K4UTa3O12 [Im-3m] by r2SCAN+U shifted to the HSE06 gap => RI (long-wavelength limit) 2.07, high-frequency dielectric constant ε_∞ 4.29, index of refraction at 589 nm 2.13, constringence 25, lowest photon energy with direct absorption coefficient α_dir ≥ 1 μm⁻¹ 4.48 eV, theoretical energy difference ΔE (absorption onset minus band gap) 1.13 eV
CeLi2O6Te [R-3] by r2SCAN shifted to the HSE06 gap => RI (long-wavelength limit) 1.98, high-frequency dielectric constant ε_∞ 3.93, index of refraction at 589 nm 2.05, optical anisotropy Δn in the long-wavelength limit 0.108, birefringence at 589 nm 0.126, constringence 20
CsKNaBi [P-3m1] by r2SCAN+rVV10 shifted to the HSE06 gap => RI (long-wavelength limit) 2.80, high-frequency dielectric constant ε_∞ 7.83, index of refraction at 589 nm 2.84, optical anisotropy Δn in the long-wavelength limit 0.149, birefringence at 589 nm 0.239, lowest photon energy with direct absorption coefficient α_dir ≥ 1 μm⁻¹ 0.78 eV
AgCrF6Zn [P-31c] by r2SCAN+U shifted to the HSE06 gap => RI (long-wavelength limit) 1.56, high-frequency dielectric constant ε_∞ 2.43, index of refraction at 589 nm 1.58, optical anisotropy Δn in the long-wavelength limit 0.019, birefringence at 589 nm 0.019, constringence 48
NaNbO6RaTi [F-43m] by r2SCAN shifted to the HSE06 gap => RI (long-wavelength limit) 2.28, high-frequency dielectric constant ε_∞ 5.20, index of refraction at 589 nm 2.39, constringence 14, lowest photon energy with direct absorption coefficient α_dir ≥ 1 μm⁻¹ 3.29 eV, theoretical energy difference ΔE (absorption onset minus band gap) 0.27 eV
Cl6Cs2LiLu [Fm-3m] by r2SCAN+rVV10 shifted to the HSE06 gap => RI (long-wavelength limit) 1.73, high-frequency dielectric constant ε_∞ 3.00, index of refraction at 589 nm 1.75, constringence 47, lowest photon energy with direct absorption coefficient α_dir ≥ 1 μm⁻¹ 6.85 eV, theoretical energy difference ΔE (absorption onset minus band gap) 0.13 eV
C4H12N12Na2O6 [C2/m] by r2SCAN+rVV10 shifted to the HSE06 gap => RI (long-wavelength limit) 1.71, high-frequency dielectric constant ε_∞ 2.92, index of refraction at 589 nm 1.76, optical anisotropy Δn in the long-wavelength limit 0.471, birefringence at 589 nm 0.538, constringence 18
CuSSe2TlZr [Cmcm] by r2SCAN shifted to the HSE06 gap => RI (long-wavelength limit) 3.18, high-frequency dielectric constant ε_∞ 10.1, index of refraction at 589 nm 3.61, optical anisotropy Δn in the long-wavelength limit 0.289, birefringence at 589 nm 0.895, lowest photon energy with direct absorption coefficient α_dir ≥ 1 μm⁻¹ 1.39 eV
BaCl6CsY [P-31c] by r2SCAN+rVV10 shifted to the HSE06 gap => RI (long-wavelength limit) 1.61, high-frequency dielectric constant ε_∞ 2.58, index of refraction at 589 nm 1.63, optical anisotropy Δn in the long-wavelength limit 0.022, birefringence at 589 nm 0.023, constringence 44
RbNaAgBi [P21/m] by r2SCAN shifted to the HSE06 gap+SOC => RI (long-wavelength limit) 3.18, high-frequency dielectric constant ε_∞ 10.1, index of refraction at 589 nm 3.93, optical anisotropy Δn in the long-wavelength limit 0.737, birefringence at 589 nm 1.643, lowest photon energy with direct absorption coefficient α_dir ≥ 1 μm⁻¹ 0.99 eV
C7H4FO5PZn2 [P21/c] by r2SCAN+rVV10 shifted to the HSE06 gap => RI (long-wavelength limit) 1.74, high-frequency dielectric constant ε_∞ 3.03, index of refraction at 589 nm 1.78, optical anisotropy Δn in the long-wavelength limit 0.297, birefringence at 589 nm 0.343, constringence 24
CH7F5N6O2S [P-1] by r2SCAN+rVV10 shifted to the HSE06 gap => RI (long-wavelength limit) 1.60, high-frequency dielectric constant ε_∞ 2.56, index of refraction at 589 nm 1.62, optical anisotropy Δn in the long-wavelength limit 0.242, birefringence at 589 nm 0.264, constringence 42